Formula & Case & Functional & Remark & E$_{B}$(Si 2p3/2) (adsorbate-free surface E$_{vac}$ = 0, calibrated to one experimental line) [eV] & Si 2p3/2 CLS relative to the substrate component [eV] \\
\hline
Cl-capped Si(111) with Cl bonded 1:1 to the top-layer Si atoms & surface Si atom (bonded to 3 Si, and to O of the adsorbate; 3.0 Å below the adsorbate-free surface's top heavy atom; one of 2 alike) beside reacted RuO4 (split into ClO2Ru (with Cl from the slab, on Si) and 2 × O (on Si)), coverage = 0.87/nm2 & PBEsol ΔSCF on r²SCAN+rVV10 geometries & its lab check passed, but had no case like this; other products may be lower & 105.54 & 0.40 \\
bare β-Si3N4(0001) & Si atom (bonded to 4 O, and to N of the surface) of intact adsorbed Si(OEt)4, coverage 0.67 per nm² & PBEsol ΔSCF on r²SCAN+rVV10 geometries & its lab check passed, but had no case like this; the surface is metastable, as it has a lower form; partly dissociated, with a bond stretched by over 18% & 108.41 & 1.68 \\
amorphous SiO2 with 4.1 F per nm² & surface Si atom (bonded to 4 O, and to O of the adsorbate; 3.1 Å below the adsorbate-free surface's top heavy atom) beside intact adsorbed BuPO3H2, coverage 0.69 per nm² & PBEsol ΔSCF on r²SCAN+rVV10 geometries & its lab check passed, but had no case like this; one small patch, and a learned potential made the glass; the surface is metastable, as it has a lower form & 109.27 & 0.02 \\